First-principles data

With PBEsol on HSE06 geometries, we obtain for a Ga dangling bond (backed by three N) with added Cl (charge 0; 0.1 Å into the amorphous SiO2 from the interface at the Ga face (0001) of GaN; nearest its centre are Cl at 1.2 Å, Ga at 1.2 Å and N at 2.1 Å) in a stack of SiO₂/GaN (polar faces) (remark: atoms' shifts narrowly missed their lab check; one small model of the interface) an initial-state contribution to the defect-induced N 1s binding-energy shift of an atom 3.0 Å from the defect's center of 0.56 eV, an initial-state contribution to the defect-induced O 1s binding-energy shift of an atom 3.0 Å from the defect's center of 0.21 eV, an initial-state contribution to the defect-induced O 1s binding-energy shift of an atom 3.1 Å from the defect's center of 0.31 eV, an initial-state contribution to the defect-induced N 1s binding-energy shift of an atom 3.1 Å from the defect's center of -0.19 eV, an initial-state contribution to the defect-induced Ga 2p binding-energy shift of an atom 3.2 Å from the defect's center of -0.64 eV and an initial-state contribution to the defect-induced Si 2p binding-energy shift of an atom 3.5 Å from the defect's center of 0.20 eV.

With PBEsol on HSE06 geometries, we obtain for an N dangling bond (backed by three Ga) (charge -1; 0.8 Å into the GaN from the interface at the N face (000-1) of GaN; nearest its centre are N at 0.0 Å, Ga at 1.8 Å and Ga at 1.9 Å) in a stack of Si₃N₄/GaN (polar faces) (remark: atoms' shifts narrowly missed their lab check; one small model of the interface) an initial-state contribution to the defect-induced N 1s binding-energy shift of an atom 0.0 Å from the defect's center of -1.97 eV, an initial-state contribution to the defect-induced Ga 2p binding-energy shift of an atom 1.8 Å from the defect's center of -0.90 eV, a defect-induced initial-state Ga 2p binding-energy shift averaged over 2 atoms 1.9 Å from the defect center of -0.88 eV, an initial-state contribution to the defect-induced Ga 2p binding-energy shift of an atom 3.1 Å from the defect's center of -0.49 eV, a mean initial-state N 1s core-level shift (CLS) in binding energy due to the defect for 2 atoms at 3.1 Å from its centre (lower in value of 2 inequivalent sets there) of -0.56 eV and a defect-induced N 1s BE shift without final-state effects (one atom 3.1 Å from the defect center, higher signed value of the 2 site types there) of -0.47 eV.

With PBEsol on HSE06 geometries, we obtain for an N dangling bond (backed by two Si and one Al) (charge 0; spin moment 1 μB; 1.1 Å into the amorphous Si3N4 from the interface at the metal face (0001) of Al0.25Ga0.75N; nearest its centre are N at 0.0 Å, Si at 1.7 Å and Si at 1.8 Å) in a stack of Si₃N₄/Al₀.₂₅Ga₀.₇₅N (polar faces) (remark: atoms' shifts narrowly missed their lab check; one small model of the interface; the carrier is trapped on other atoms nearby) a defect-induced N 1s BE shift without final-state effects (one atom 2.8 Å from the defect center, higher signed value of the 2 site types there) of -0.04 eV, a mean initial-state N 1s core-level shift (CLS) in binding energy due to the defect for 2 atoms at 2.9 Å from its centre (lower in value of 2 inequivalent sets there) of -0.13 eV, a defect-induced N 1s BE shift without final-state effects (one atom 2.9 Å from the defect center, higher signed value of the 2 site types there) of -0.07 eV, an initial-state contribution to the defect-induced N 1s binding-energy shift ΔE_B of an individual atom 3.0 Å from the defect center (algebraically lower of 2 distinct shifts at that distance) of -0.15 eV, a defect-induced N 1s BE shift without final-state effects (one atom 3.0 Å from the defect center, higher signed value of the 2 site types there) of -0.01 eV and an initial-state contribution to the defect-induced Ga 2p binding-energy shift of an atom 3.0 Å from the defect's center of 0.00 eV.

Calculations on an N vacancy (charge 0; spin moment 1 μB; 6.2 Å into the amorphous Si3N4 from the interface; nearest its centre are N at 1.0 Å, Si at 1.9 Å and Si at 2.1 Å) in a stack of SiO₂ film on Si₃N₄ with PBEsol on HSE06 geometries (remark: atoms' shifts narrowly missed their lab check; one small model of the interface) yield a defect-induced N 1s BE shift without final-state effects (one atom 3.3 Å from the defect center, higher signed value of the 2 site types there) of 0.07 eV, an initial-state contribution to the defect-induced N 1s binding-energy shift of an atom 3.4 Å from the defect's center of 0.47 eV, an initial-state contribution to the defect-induced Si 2p binding-energy shift ΔE_B of an individual atom 3.4 Å from the defect center (algebraically lower of 2 distinct shifts at that distance) of -0.03 eV and a defect-induced Si 2p BE shift without final-state effects (one atom 3.4 Å from the defect center, higher signed value of the 2 site types there) of 0.13 eV.